Computed values

IrO2 in P42/mnm, No. 136, chromium replacing iridium (CrIr), rich limits from the elemental reference phases or the onset of spontaneous vacancy formation, neglecting secondary compound phases; r2SCAN (remark: not checked against measurements); solution energy of Cr under Ir-rich conditions, relative to bulk Cr -3.84 eV; solution energy of Cr under O-rich conditions, relative to bulk Cr -6.70 eV
unsupported 4-cation-layer slab model of the rutile (P42/mnm) SnO2 (110) surface, 2×1 supercell, 2 NH3 adsorbed on each surface per 43 Å² cell; one-shot HSE06 on r2SCAN+rVV10 orbitals and geometries (remark: not checked against measurements; sensitive to the arrangement of H); ionisation energy change ΔIE from the bare film (bulk band-edge reference, two-face average) -2.73 eV